DFT results

compound & symmetry & case & method & remark & result & measured \\
\hline
NbCr2C2 & P-3m1 & (0001) face, no spin & PBEsol & - & specific surface energy 2.91 J/m^2 & - \\
Fe8Ge & R-3 & - & r2SCAN+rVV10 & - & calculated density 8.16 g/cc; formation energy with respect to competing phases -3 meV/atom; cohesive energy 4.89 eV atom⁻¹; N(EF) 0.43 per eV per atom & - \\
Co3Rh5 & P-4m2 & - & r2SCAN & - & largest atom-resolved magnetic moment 2.28 μ_B; saturation magnetization 1.23 T; abs(P(EF)) 56 %; magnetic energy difference ΔE = E_other − EFM (lowest-energy other order) 142 meV per magnetic atom & - \\
Be4Si2BPN8 & P1 & - & r2SCAN & - & V/N 7.8 A^3/atom & - \\
YV6W & P4/nmm & - & r2SCAN & - & calculated density 7.51 g/cc; formation energy with respect to competing phases 147 meV/atom; cohesive energy 4.90 eV atom⁻¹; N(EF) 1.09 per eV per atom & - \\
Ti3Mn3Sn2 & Pn-3m & - & r2SCAN & - & bulk elastic modulus 96 GPa & - \\
Sc2MnCo3 & P63/mmc & double counting: fixed, bands: pbesol, kelvin: 600 & PBEsol+DMFT at 600 K with a fixed double counting, paramagnetic & - & paramagnetic DMFT band gap 0.0 eV; m*/m_band (DMFT) 2.19; DMFT-calculated electronic heat capacity coefficient per f.u. 51.5 mJ/(mol K²); max. long-lived local moment mz (DMFT, PM phase) 1.70 μ_B; max. local √⟨m_z²⟩ (DMFT) 2.56 μ_B & - \\
HfFeZn2 & P3m1 & - & r2SCAN & the magnetic order is undecided & magnetization M 0.36 μB/atom & - \\
ZnIn2SnO6 & Ibca & - & r2SCAN+rVV10 & - & magnetization M 0.00 μB/atom & - \\
Al3CO2 & P3 & - & r2SCAN+rVV10 & - & V/N 10.4 A^3/atom & - \\
ZnTiN2 & Pna21 & - & r2SCAN & - & V/N 12.0 A^3/atom & - \\
calcium zirconium selenide (CaZrSe3) & P2/m & - & r2SCAN+rVV10 & - & calculated minimum vertical gap between the valence and conduction bands 0.86 eV & - \\
SnIrTeSe6 & R-3 & - & r2SCAN+rVV10 & - & calculated density 6.81 g/cc; formation energy with respect to competing phases 15 meV/atom; cohesive energy 3.59 eV atom⁻¹ & - \\
Sn2Ge2Sb5 & P-3m1 & - & r2SCAN+rVV10 & - & formation energy from the elements 0.04 eV atom⁻¹ & - \\
LaTa4O12 & Im-3m & - & r2SCAN & - & V/N 14.4 A^3/atom & - \\
Pt3P4 & P-1 & - & r2SCAN+rVV10 & - & formation energy from the elements -0.64 eV atom⁻¹ & - \\
MoTcP2 & P-6m2 & - & r2SCAN, harmonic & - & softest optical mode frequency at the Γ point (r2SCAN, negative for an unstable mode) 187 1/cm; highest zone-centre mode frequency from r²SCAN, neglecting LO–TO splitting 421 1/cm; lowest r2SCAN vibrational frequency among modes that double the unit cell (negative for an imaginary mode) 116 1/cm; largest imaginary phonon frequency (r2SCAN, given as negative, 0 if none) 0 1/cm; highest r2SCAN phonon frequency 461 1/cm; average phonon frequency (r2SCAN) 283 1/cm & - \\
NiInGe & R3m & - & r2SCAN & - & magnetization M 0.00 μB/atom & - \\
SiSeF8 & P-3 & - & r2SCAN+rVV10 & - & calculated minimum vertical gap between the valence and conduction bands 6.12 eV & - \\
Zr3O2N2I2 & P-3m1 & - & r2SCAN+rVV10 & - & calculated density 6.17 g/cc; cohesive energy 6.33 eV atom⁻¹ & - \\
MgTiNb2 & P2_1/m & - & r2SCAN & - & V/N 18.8 A^3/atom & - \\
InNbWN4 & C2 & - & r2SCAN & - & formation energy from the elements -0.57 eV atom⁻¹ & - \\
rock salt strontium telluride & - & - & r2SCAN+rVV10 & - & calculated density 4.83 g/cc; formation energy with respect to competing phases -338 meV/atom; cohesive energy 4.26 eV atom⁻¹ & density = 4.83 g/cm³ (rock-salt), cohesive energy = 165 kcal/mol \\
TaS3 & P21/m & no spin & r2SCAN & - & formation energy from the elements -0.93 eV atom⁻¹ & - \\